Calculated properties

ScV3B8 (P6/mmm), neutral Sc vacancy, 48-atom cell by DFT-r2SCAN → average outward relaxation of the first-neighbor shell around the defect 0.007 Å, maximum host-atom displacement 0.020 Å
tetragonal Fe2Co2Ni (I4mm), (100) slab, 3.7 Å film by HSEsol (remark: doubtful: the run may have ended in a false, metastable or unconverged electronic or spin state) → net spin moment 2.20 μB/atom
Ti3CrAl2C2 (P3m1), neutral Ti vacancy (site 1 of 3), 32-atom cell by mBEEF (remark: doubtful) → M_tot per cell 4.379 μ_B
Cu2HgGeS2Se2 (Fmm2), (110) surface, 11.2 Å film by DFT-HSE06 → VBM depth below vacuum 5.64 eV
triclinic Ta5Cu4Ge4 (P-1), Zr-on-Ta substitution (ZrTa) (11-fold site), 1 in 10 by r²SCAN-L (remark: doubtful: it includes the strain energy of another functional's geometry) → ΔE_sub -1.05 eV
trigonal AcCuTeO6 (P312), neutral Ac interstitial (Ac(i)), 27-atom cell by DFT-r2SCAN → highest spin magnetic moment among all atomic sites 0.675 μ_B
rhombohedral Ba2MgAu (R3m), (11-20) slab, 14.2 Å film by DFT-HSE06 → calculated bandgap energy 0.00 eV
alpha-Cu3V2O8 (P-1), Fe-on-Cu substitution (Fe(Cu)) (5-fold site), 1 in 6 by PBEsol+U (remark: doubtful) → M_tot per cell 7 μ_B, highest spin magnetic moment among all atomic sites 4.105 μ_B